DFT results

According to HSEsol, intermetallic PdNiIn₃ (101̄0) in P3̄m1 (7.7-Å-thick slab) has a work function of 4.40 eV.

According to HSE, the (100) surface of Cd5S3SeTe in Imm2 (4.3 Å film) has an ionization potential (IP) of 5.74 eV.

At the HISS level, YHOSe in P2₁/m shows a theoretical bandgap energy of 3.46 eV.

According to HSE, I substituting for Te in Na5CuO2Te in P4/mmm (1 in 4) (remark: doubtful: it includes the strain energy of another functional's geometry) has a ΔE_sub of 0.77 eV.

According to r²SCAN, intermetallic Fe₂IrRh₆ (001) in C2/m (6.4-Å-thick slab) (remark: doubtful) has a net magnetic moment μ of 1.12 μB per atom.

At the MACE-MPA-0+D3(BJ) (machine-learned potential) level, Pb substituting for Ga (Pb_Ga) (site 2 of 2) in ordered In₀.₅Ga₀.₅Se in Pmm2 (1 of 8 replaced) shows a ΔE_sub of 1.05 eV.

According to SOGGA, Ti substituting for Ta (Ti_Ta) (next to 10 Co and 2 Rh) in intermetallic Ta₃RhCo₈ in P2/m (1 of 6 replaced) (remark: doubtful: it includes the strain energy of another functional's geometry) has a ΔE_sub of -0.14 eV.

According to r²SCAN, Ni substituting for Pd (Ni_Pd) in intermetallic W₂Ir₉Pd in P4/mmm (1 of 4 replaced) has a ΔE_sub of -0.12 eV.

At the GGA-PBEsol level, intermetallic Nb₅IrRh₄ (101) in P4/mmm (11.2-Å-thick slab) shows a theoretical bandgap energy of 0.00 eV.

According to GGA-PBEsol, the (100) facet of nickel gallium phosphide (Ni₇GaP₂) in I4/mmm (5.4-Å-thick slab) has a work function of 4.74 eV.

At the MACE-MPA-0 (machine-learned potential) level, a neutral vacancy on the S sublattice (V_S) (site 4 of 8) in Sn₃Pt₂S₈Se₂ in P3m1 (supercell size: 60 atoms, reference: pure elements) (remark: doubtful: it includes the strain energy of another functional's geometry) shows a formation energy E_f of 1.75 eV.

At the SevenNet-0 (machine-learned potential) level, PbGeGa2F10 in C2 shows a ΔEf of -2.41 eV per atom.

At the LDA level, a neutral vacancy on the Sc sublattice (V_Sc) in scandium germanide (ScGe₃) in Cmcm (supercell of 32 atoms) shows a density of states within about 0.4 eV of the Fermi energy of 0.408 states/eV per atom.

According to r²SCAN, ordered Sc₀.₃₇₅Ga₀.₆₂₅N in I4̄m2 has an absorption edge at α = 10 μm⁻¹ of 3.884 eV, a reflectance R at λ = 589 nm of 19.53 %, a n(589 nm) of 2.583, an optical constant k at λ = 589 nm of 0.000, a n(193 nm) of 2.336 and an optical constant k at λ = 193 nm of 1.992.

At the r2SCAN+SOC level, Li₂TlAsS₄ (100) in I4̄2m (6.6-Å-thick slab) (remark: doubtful: it includes the strain energy of another functional's geometry) shows a surface energy of 0.29 J/m^2.

At the HSE level, a neutral Co vacancy (site 2 of 2) in MgCo in Fd-3m (24-atom cell) shows a density of states within about 0.4 eV of the Fermi energy of 0.292 states/eV per atom, a spin polarisation of the electronic states near the Fermi level of -8.30 %, a net spin magnetic moment per cell of 19.79 μB and a largest local magnetic moment (spin contribution) of 2.177 μB.

At the HSE level, a neutral P vacancy (site 2 of 6) in GaAl6P6As in R3m (42-atom cell, from the pure elements) (remark: doubtful: it includes the strain energy of another functional's geometry) shows a formation energy E_f of 4.09 eV.

According to SevenNet-l3i5 (machine-learned potential), Zn2In2GaGe in P1 (remark: doubtful: it relaxed to a cell whose proportions differ from the given one's by over 8%) has an average volume per atom of 20.9 Å³/atom.

According to r²SCAN, intermetallic Y₂InSn₂ in P4/mbm has a density of states within about 0.4 eV of the Fermi energy of 0.461 states/eV per atom.

According to GGA-PBEsol, Nb6SnS8 in P-3 has a unit-cell parameter a of 9.469 Å and a cell length c of 3.356 Å.

According to LDA, intermetallic V₅Cr₄Zn (101) in P4/mmm (5.7-Å-thick slab) has a density of states within about 0.2 eV of the Fermi energy of 1.266 states/eV per atom.

At the r²SCAN level, Li substituting for Zn (Li_Zn) (site 2 of 3) in ordered SrZn₂In₀.₅Al₁.₅ in C222 (1 of 12 replaced) (remark: doubtful) shows a ΔE_sub of 0.45 eV.

At the rVV10 level, a freestanding sheet of BiSbSe₃ in Pmn2₁ (layer count 2) shows an E_vac − E_CBM of 4.71 eV.

According to evGW0@r2SCAN, In3P2Sb in Cm has a theoretical bandgap energy of 0.46 eV.

According to SevenNet-0 (machine-learned potential), the (100) facet of barium bismuth oxide (Ba₄Bi₂O) in I4mm (10.4-Å-thick slab) has a surface energy of 0.32 J/m^2.

At the GGA-PBEsol level, neutral Ni on the Co site (Ni_Co) (next to 8 Co and 4 Fe) in intermetallic Fe₂Co₅Ni in I4/mmm (supercell of 32 atoms) (remark: doubtful: two programs disagree under PBEsol) shows a density of states within about 0.4 eV of the Fermi energy of 1.101 states/eV per atom and a spin polarisation of the electronic states near the Fermi level of -38.35 %.

At the HSE level, intermetallic Ni₂InSnBi₂ in P4₂/mcm shows a ΔEf of -0.06 eV per atom.

According to r²SCAN, neutral Cu on the Al site (Cu_Al) in intermetallic ScCu₉Al₂ in C2/m (supercell of 36 atoms) has an average nearest-neighbor outward relaxation at the defect site of -0.017 Å and a largest displacement magnitude among host-lattice atoms of 0.099 Å.

At the LDA level, intermetallic Rh₂Cu₂Zn₃ (0001) in R3̄m (12.0-Å-thick slab) (remark: doubtful: it includes the strain energy of another functional's geometry) shows a surface energy of 2.15 J/m^2.

According to r²SCAN, MoGe2O6 in C2/c has an average volume per atom of 13.3 Å³/atom.

At the PET-OMat-S (machine-learned potential) level, Co2Si-type Pd₂Sn (010) (8.7-Å-thick slab) shows a surface energy of 1.03 J/m^2.

According to HISS, La₄PdPS₂ in P2/m has a density of states within about 0.4 eV of the Fermi energy of 0.456 states/eV per atom, a Hill shear modulus of 37.18 GPa, an E_Hill of 96.12 GPa, a Poisson's ratio (Voigt–Reuss–Hill average) of 0.293, an isotropic aggregate VP of 4.643 km/s and a polycrystalline transverse sound velocity of 2.514 km/s.